DFT results

The (010) surface plane of AlAuS2 [P2/c, #13] (10.6 Å film) was studied in HSE03, where its theoretical Eg equals 2.23 eV.
SnCoMg2 [P6_3/mmc, #194] was studied in N12, where its density of states within about 0.2 eV of the Fermi energy equals 0.556 states/eV per atom.
Mo substituting for Mn (next to 12 Ni) in Mn2CoNi5 [P4/mmm] (1 in 8) was studied in PET-OMat-S (machine-learned potential), where its energy of substitution equals 0.10 eV.
The (110) surface of VAgAl2 [P4/mmm] (7.8 Å film) was studied in PBEsol, where its surface energy equals 1.63 J m⁻².
Within HISS+SOC, the (101) surface plane of CoNb2 [I4/mcm, #140] (7.7 Å film) is found to have a density of states within about 0.2 eV of the Fermi energy of 0.658 states/eV per atom.
Within PBEsol, a neutral P vacancy (site 4 of 8) in Nb5Ta3P8 [Cm, #8] (32-atom cell, from the pure elements) is found to have a formation enthalpy of 4.54 eV.
The (100) surface plane of Ga2Co [I4/mmm, #139] (4.0 Å film) was studied in r2SCAN, where its nearest-neighbor distance averaged over all atoms equals 2.355 Å, its distance between the top and bottom atomic planes of the slab equals 2.684 Å and its shortest interatomic distance equals 2.304 Å.
Within optPBE-vdW, the (001) surface plane of Al3GaW3Ge2 [C2, #5] (13.3 Å film) is found to have a density of states within about 0.2 eV of the Fermi energy of 0.460 states/eV per atom.